formula, symmetry, system, functional, remark, result
Al2O3 (amorphous) on Ga2O3(-201) (β phase), -, O atom (bonded to 1 H at 0.97 Å and 3 Ga at 1.92 to 2.21 Å; bonded to the added H; 5.8 Å into the β-Ga2O3 from the interface) at an O vacancy with added 2 H (charge +2; 2.4 Å into the β-Ga2O3 from the interface) in a stack, HSE06 ΔSCF, atoms' shifts narrowly missed their lab check; one small model of the interface; the glass has partly ordered, core-level O 1s binding-energy shift (relative to the mean line inside the β-Ga2O3 without the defect) 2.75 eV
defect complex of C_O and H near the interface of amorphous Al2O3 on amorphous InGaZn4O7, -, "1.9 Å deep in a-InGaZn4O7, measured from interface 1", HSE, one site in one model, net spin moment (charge state +1) 0.00 μB
amorphous InGaZnO4 of low density (5.24 g/cm³), -, "O atom (of a hydroxyl; neighbours Zn at 1.90 Å (which has 4 O), In at 2.14 Å (5 O); H at 0.972 Å; 0.97 Å from the defect) at interstitial H (charge +1; as a hydroxyl; nearest metals Zn at 2.5 Å, In at 2.7 Å, Zn at 3.0 Å, Zn at 3.1 Å and Ga at 3.4 Å), 1 eV broadening, energy scale calibrated to ZnO's measured peak", LAK with a full core hole on r2SCAN geometries, not checked against measurements; a learned potential made the glass; includes a lasting rearrangement of the glass, peak cross-section of the O K-edge absorption (1st of 2 peaks) 1.26 Mb; peak cross-section of the O K-edge absorption (2nd of 2 peaks) 0.41 Mb
"hydroxylated bixbyite In2O3(111), with 3.4 bridging OH per nm²", -, "reaction O-H* + ZrCl4 → O-ZrCl3* + HCl (first ligand exchange), 1.78 nm² cell", r2SCAN+rVV10, -, "highest occupied level of the slab (before the step, relative to vacuum) -5.77 eV; lowest unoccupied level of the slab (before the step, relative to vacuum) -4.03 eV; highest occupied level of the slab (after the step, with any gaseous product gone, relative to vacuum) -6.53 eV; lowest unoccupied level of the slab (after the step, with any gaseous product gone, relative to vacuum) -4.83 eV"
body-centered tetragonal niobium dioxide, I4_1/a, "carbon on the oxygen site, 16f site coordinated to 3 Nb atoms, average bond length 2.04 Å, growth conditions giving the lowest formation energy, with C and O chemical potentials of 0 and -3.55 eV referenced to the elemental phases", r2SCAN with HSE06 band edges, a lower state may be missing; not checked against measurements, formation energy with Fermi level at valence band top (charge 0) 2.15 eV; formation energy with Fermi level at valence band top (charge -1) 3.13 eV; formation energy with Fermi level at valence band top (charge -2) 4.21 eV; formation energy with Fermi level in mid gap 2.15 eV
an antiparallel bilayer of CdI2-type ZnBr2 on HfSe2 in AbC BaC stacking, -, "sites lettered from the bottom, anions in capitals, strained to a common lattice", optB86b-vdW, not checked against measurements, valence band maximum relative to the vacuum above -5.569 eV; conduction band minimum relative to the vacuum above -5.082 eV
amorphous In-Zn oxide (In:Zn = 1:3), -, "Zn atom (bonded to 5 O; to 4 O without the defect; 2.71 Å from the defect) at interstitial H (charge -1; as a hydroxyl; nearest metals Zn at 2.2 Å, Zn at 2.4 Å, Zn at 2.5 Å, Zn at 2.5 Å and Zn at 2.6 Å)", r²SCAN, "such values missed their lab check; a learned potential made the glass; it may ionize in a larger cell; metals trap two of the electrons, and in HSE06 such forms are almost never as stable as charge +1", quadrupole coupling C_Q of ⁶⁷Zn 16.3 MHz; field-gradient asymmetry η 0.58
zinc-blende gallium arsenide, -, "interstitial iron atom, charge +2, spin 2, about C3v symmetry, nucleus: As with 4 Ga at 2.51 to 2.52 Å and 1 Fe at 2.61 Å, 2.61 Å from the atom with the most spin", DD-PBE0 on HSE06 geometries, the isotropic part lacks core polarization, isotropic ⁷⁵As hyperfine coupling a 6.07 MHz; axial ⁷⁵As hyperfine coupling b (A∥ = a + 2b) -3.78 MHz
(100) surface of Si0.5Ge0.5 in the 2×1 reconstruction with one Cl at each end of every dimer, -, "etch step H(g) → H (on the site's neighbour Si), with the surface's Si-Si parted (the first reaction of H• near the Ge-Si back bond of (*Ge)(*Si)(*SiCl)GeCl), near the site: one Si that starts bonded to Si at 2.35, Si at 2.37, Si at 2.38 and Ge at 2.41 Å, 1.22 nm² cell", r2SCAN+rVV10, this method missed its lab check on barriers; another bond may react more easily; one random arrangement of the alloy; semilocal DFT tends to lower or remove radicals' barriers; the saddle may be that of another motion, activation barrier (from the adsorbed state) 0.02 eV; transition-state energy (relative to the separated reactants) -0.05 eV; reverse barrier 0.99 eV; overall barrier (largest rise from any state to a later one) 0.02 eV
slab of Si(110) whose top-layer atoms are each capped with one H, -, "etch step (*Si)SiCl3 → *SiCl + SiCl2(g) (SiCl2 leaving; once the site has reacted with 2 HCl), supercell cross-section 1.25 nm²", HSE06-D3(BJ)//r2SCAN+rVV10 with a CCSD(T) cluster correction, not checked against measurements; may include the relief of strain in an etched pit; other bonds change too, "reaction energy (to the adsorbed products, before desorption) -0.91 eV"
monoclinic zirconia, -, "tantalum–hydrogen defect pair (Ta_Zr–H_i), charge -1, spin 1/2, about C1 symmetry, nucleus: H with 1 Ta at 1.81 Å and 1 Zr at 2.18 Å, part of the defect, 1.81 Å from the atom with the most spin", DD-PBE0 on HSE06 geometries, -, isotropic ¹H hyperfine coupling a -21.5 MHz; axial ¹H hyperfine coupling b (A∥ = a + 2b) 6.87 MHz; net spin on the atom (in its Voronoi cell) 0.005 electrons
titanium trialuminide, I4/mmm, "P at a vacancy trap on the Al sublattice, energetically preferred site on the Al sublattice", r²SCAN, not checked against measurements, log10 of the vacancies per host atom needed to trap half of the P (100 °C) -60.8; log10 of the vacancies per host atom needed to trap half of the P (400 °C) -34.0; log10 of the vacancies per host atom needed to trap half of the P (800 °C) -21.6